DFT results

Crystal & Symmetry & Case & experiment & Theory & Heat of formation [eV/atom] \\
\hline
NaNb$_4$S$_4$Ta$_{14}$ & P4/mmm & - & - & r²SCAN & -0.43 \\
Ba$_4$Se$_9$Ta$_2$ & C2/c & - & - & r²SCAN & -1.69 \\
Ag$_4$I$_4$S$_{18}$W$_9$ & C2 & - & - & r2SCAN+rVV10 & -0.72 \\
ReMo$_{17}$S$_{36}$ & P-6m2, #187 & - & - & HSE06+D3 & -0.93 \\
C$_3$Pt$_4$Ta$_4$ & P$\bar{3}$m1 & NM calculation & - & r²SCAN & -0.44 \\
Ca$_6$Li$_2$Mg$_3$S$_{12}$Zr & Cm & - & - & r2SCAN+rVV10 & -2.07 \\
AlAs$_7$In$_6$ & Cm & - & - & r2SCAN+rVV10 & -0.39 \\
Fe$_2$O$_3$ (diiron trioxide) & C2/m & - & Fe2O3 (hematite, R-3c): formation enthalpy = -824.4 kJ/mol (298 K) & r2SCAN+U & -1.66 \\